Na₆TiO₈ [P2₁/m]
functional: r²SCAN
V/N: 13.8 Å3/atom

AgAsS [Pnma]
functional: r²SCAN
G: 13 GPa
elastic modulus: 36 GPa

Sr2LaW2N6 [I4/mmm]
functional: r²SCAN
G: 84 GPa
elastic modulus: 213 GPa

PbCaS₂ [I4₁/amd], (101) surface plane
functional: r2SCAN+rVV10
surface energy per unit area: 0.59 J/m^2

Sn₂Ti₃O₈ [R-3m]
functional: derived from HSE06, and from the study of doping limits (r2SCAN+rVV10, against HSE06's band edges)
doping-limit window width: 0.81 eV

ZnMn₃C [Pm-3m], elements: metals
functional: r²SCAN
minimum site-exchange energy of two unlike atoms: 1.30 eV

Ta₂Ir₂Sr₃KO₁₂ [Pn-3]
functional: r²SCAN
formation energy from the elements: -2.54 eV atom⁻¹

PdNd₂O₄ [Cmce]
functional: r²SCAN
crystallographic density Dx: 7.52 g cm⁻³
energy above the lowest-energy combination of other phases: 20 meV per atom
measured: PdNd2O4 (I4/mmm): density = 7.654 g/cm³ (X-ray density, X-ray powder diffraction)

Sc₄N₃H₃ [C2/m]
functional: r²SCAN
V/N: 11.0 Å3/atom

Mn₃La₂O₉ [P-3c1]
functional: r²SCAN
largest atomic magnetic moment: 2.39 μB
spontaneous magnetization: 0.00 T
energy of the lowest non-ferromagnetic order relative to the ferromagnetic state: -74 meV per magnetic atom

Ga₂Ir₅Hf [I4/mmm], (001) surface plane, sites: 2
functional: RPA, on RPBE's structures
E_ads^RPA(CO): -0.71 eV

ThC [P63/mmc], (10-13) surface
functional: r²SCAN
surface energy per unit area: 1.05 J/m^2